When HfIr₃ (No. 221) is calculated with r2SCAN (remark: without LO-TO splitting), the highest zone-center phonon frequency is 175 cm-1.

When Al₂TeSSe (No. 9) is calculated with r2SCAN, the static dielectric constant is 7.2.